According to HISS, the (0 1 0) surface plane of K2AuCoO4 in Amm2 (4.4 Å film) has an ionisation energy of 5.2 eV. At the DFT (LDA) level, YAl in Pm-3m shows an electronic DOS in a window of about ±0.4 eV centered on the Fermi energy of 0.440 states/eV per atom. At the SevenNet-0+D3(BJ) (machine-learned potential) level, the (0 1 0) surface plane of MgBi2O4 in C2/m (8.4 Å film) shows a surface energy of 1.0 J/m2. According to DFT (LDA), a neutral copper-on-tellurium antisite in CaLaCuSe2Te in Cmcm (36-atom cell, from the pure elements) (remark: doubtful: it includes the strain energy of another functional's geometry) has a formation enthalpy of 4.0 eV. According to r²SCAN+SOC, cubic perovskite BaMoO3 has an electronic DOS in a window of about ±0.4 eV centered on the Fermi energy of 0.385 states/eV per atom. According to HISS, the (0 0 1) surface plane of Y2GaTe in Cmcm (8.2 Å film) has a calculated bandgap of 0.0 eV. According to DFT (LDA), the (001) surface of scheelite-type CaMoO4 in I41/a (5.7 Å film) has an electron affinity (EA) of 4.1 eV. According to DFT (r2SCAN), germanium replacing niobium in NbB2 in P-3m1 (1 in 18) has a substitutional energy of 5.6 eV. At the r²SCAN+rVV10 level, a sheet of In2TeS (remark: doubtful) shows an electron affinity (EA) of 4.6 eV. According to MACE-MPA-0 (machine-learned potential), Y3Rh2Au3 in P-62m has a second-order elastic constant C44 of 38.40 GPa, a Poisson's ratio (Hill) of 0.335, a longitudinal acoustic velocity (polycrystalline average) of 3.710 km/s, a transverse sound velocity vt of the polycrystalline aggregate of 1.848 km/s and an elastic Debye temperature θD of 223.2 K. According to rev-vdW-DF2, zirconium replacing strontium in SrNiSn3 in I4mm (1 in 5) has an electronic DOS in a window of about ±0.4 eV centered on the Fermi energy of 0.432 states/eV per atom. According to DFT (r2SCAN), a (10-10) film of Ti3Nb3GeSi2 (about 12 Å thick (on the ordered crystal's own axes), with Pt for the outermost Si) has an electronic DOS in a window of about ±0.2 eV centered on the Fermi energy of 0.796 states/eV per atom. According to PET-OMat-S (machine-learned potential), VMo4GeSi2 in I4/mcm has a shear modulus (VRH average) of 109.7 GPa, a Hill Young's modulus EH of 281.9 GPa, a second-order elastic constant C11 of 389.4 GPa, a second-order elastic constant C12 of 157.0 GPa, a second-order elastic constant C13 of 137.1 GPa and a second-order elastic constant C33 of 335.6 GPa. At the SCAN level, a sheet of Mo2Te2SeS (remark: doubtful) shows an ionisation energy of 5.3 eV. According to DFT-PBEsol, nitrogen replacing oxygen in KRhO2 in R-3m (25% N) (remark: doubtful: the moment doesn't fit the electron count, so bands are partly filled on this k-mesh) has a total magnetic moment per cell of 0.537 μ_B and a largest local magnetic moment (spin contribution) of 0.221 μ_B. According to MS1, zirconium replacing yttrium in Y2RuFe3 in P6_3/mmc (8.33% Zr) has an electronic DOS in a window of about ±0.4 eV centered on the Fermi energy of 0.857 states/eV per atom, a spin polarisation near the Fermi level of -18.86 %, a total magnetic moment per cell of 35.92 μ_B and a largest local magnetic moment (spin contribution) of 2.256 μ_B. At the PET-OMat-S (machine-learned potential) level, Cu3SbTe4 in I-42m shows an E_form of -0.1 eV atom⁻¹. According to DFT (r2SCAN), ScTi3In3 in P6_3/m has a cell volume per atom of 20 Å^3/atom. According to hybrid DFT (HSE06), In2Ga2N3As in P3m1 has an electronic DOS in a window of about ±0.2 eV centered on the Fermi energy of 0.061 states/eV per atom. At the DFT (LDA) level, Sc3As2S in C2/m shows an electronic DOS in a window of about ±0.4 eV centered on the Fermi energy of 0.305 states/eV per atom. At the DFT-PBEsol level, MoAl5 in R32 shows an electronic DOS in a window of about ±0.4 eV centered on the Fermi energy of 0.264 states/eV per atom. At the DFT (r2SCAN) level, a neutral gallium-on-magnesium antisite in MgZnGa4O8 in R3m (56-atom cell, from the pure elements) shows a formation enthalpy of 3.4 eV. According to hybrid DFT (HSE06), InAl2As3 in Cc has a calculated largest spacing between adjacent energy levels near the Fermi level of 1.962 eV and a calculated E_LUMO − E_HOMO of 1.962 eV. At the DFT (r2SCAN) level, Rb2CdSbH in P2_1/m (remark: doubtful) shows an orientationally averaged effective hole mass (harmonic average) of 2.117 m₀. At the hybrid DFT (HSE06) level, nickel replacing chromium (site 1 of 3) in TlCr5Se8 in P-1 (1 in 10) shows a calculated largest spacing between adjacent energy levels near the Fermi level of 0.271 eV, a calculated E_LUMO − E_HOMO of 0.225 eV, a total magnetic moment per cell of 28 μ_B and a largest local magnetic moment (spin contribution) of 3.184 μ_B. At the DFT (r2SCAN) level, Fe13Ge3 in Pm-3m shows an electronic DOS in a window of about ±0.4 eV centered on the Fermi energy of 0.644 states/eV per atom, a spin polarisation near the Fermi level of -45.43 % and a largest local magnetic moment (spin contribution) of 2.819 μ_B. According to PET-OMAD-S (machine-learned potential), a neutral barium monovacancy (next to 4 Cu and 12 Ga) in Ba2CuGa7 in P4mm (30-atom cell, from the pure elements) has a formation enthalpy of 3.1 eV. At the DFT (r2SCAN) level, MgNbGa2 in P4/mmm shows an a of 4.115 Å and a c lattice constant of 3.887 Å. According to DFT-PBEsol, arsenic replacing germanium in ordered Sn0.4Ge0.2Si0.4 in C2/m (1 in 6) has an a of 7.214 Å, a unit-cell parameter b of 4.164 Å, a c lattice constant of 17.45 Å, an avg. dopant–NN distance (4 neighbors) of 2.593 Å and a relative change in volume per atom of 0.066 %. At the hybrid DFT (HSE06) level, Co substituting for Cu (site 6 of 6) in Cu11Sb3 in Pm (1 in 22) (remark: doubtful) shows a total magnetic moment per cell of 2.049 μ_B. According to DFT (r2SCAN), carbon replacing sulfur (site 2 of 2) in Y6SbP2S3 in P-1 (1 in 9) has an a of 4.024 Å, a unit-cell parameter b of 8.039 Å, a c lattice constant of 8.980 Å, an avg. dopant–NN distance (6 neighbors) of 2.615 Å and a relative change in volume per atom of -0.996 %. At the MACE-MPA-0 (machine-learned potential) level, a neutral nitrogen-on-zinc antisite (4-fold site) in Zn2GeSiN4 in Pm (32-atom cell, from the pure elements) shows a formation enthalpy of 4.4 eV.